First-principles data

With r2SCAN+rVV10, we obtain for the (100) surface of Sc3SnN (Pm-3m) a surface energy of 1.37 J/m².
With r2SCAN+rVV10, we obtain for the (110) face of triclinic Hg8Zn3ReTe12 (P1) a surface energy of 0.31 J/m².
Calculations on the (211) face of tetragonal MgCd4O5 (I-4) with DFT (r2SCAN) yield a surface energy of 1.25 J/m².
With r2SCAN+U, we obtain for the (10-1) face of triclinic Ba8SrCa7Mo8F56 (P1) a surface energy of 0.52 J/m².
With DFT (r2SCAN), we obtain for the (111) face of cubic Ca24ZrTi3O32 (Pm-3m) a surface energy of 1.78 J/m².
Calculations on the (11-1) face of monoclinic TmNi3Zn9 (C2/m) (spin-unpolarized) with DFT (r2SCAN) yield a surface energy of 1.45 J/m².
Calculations on the (112) surface of Ga2GeSe (I-42d) with r2SCAN+rVV10 yield a surface energy of 0.88 J/m².
With DFT (PBEsol), we obtain for the (001) face of orthorhombic HfGe (Pnma) a surface energy of 1.52 J/m².